Calculated properties

At the vdW-DF2 level, AlMeCl2 adsorbed on bare Cu(111) (coverage 1.14 per nm², intact) shows a shortest bond from adsorbate Al to surface Cu of 2.66 Å.

At the rev-vdW-DF2 level, Al(CH3)2 adsorbed on Al-terminated θ-CuAl2(001) shows a shortest Al–Cu bond length between adsorbate and surface of 2.51 Å, a shortest bond from adsorbate Al to surface Al of 2.63 Å, a shortest C–Al bond length between adsorbate and surface of 2.24 Å, a length of the longest Al-C bond within the adsorbed species of 2.15 Å and a length of the longest C-H bond within the adsorbed species of 1.11 Å.